DFT results

Within DFT-LDA, Sn-doped zinc-blende Zn0.67Mg0.33O (4.17% of cation sites) with 4.17% compensating cation vacancies (zero external stress, random alloy modelled by one Zn28Mg16Sn2O48 SQS) (remark: not checked against measurements) is found to have an energy above the wurtzite phase of 61.3 meV per formula unit.